First-principles data

4H-SiC, iron atom occupying a silicon lattice site, 4H polytype, charge -2, spin 2, on the hexagonal site of Si, about Cs symmetry, nucleus: C with 3 Si at 1.82 to 1.83 Å and 1 Fe at 2.04 Å, 2.04 Å from the atom with the most spin | DFT-HSE06 (remark: sensitive to the k-mesh) | A<sub>iso</sub>(¹³C): -3.38 MHz | dipolar ¹³C hyperfine coupling constant T (A∥ = a<sub>iso</sub> + 2T): 1.60 MHz | spin-up minus spin-down electron count in the atom's Voronoi cell: 0.049 electrons | s-orbital spin population in the atom's PAW sphere: -0.002 electrons | p-projected spin magnetization within the atom's PAW sphere: 0.010 electrons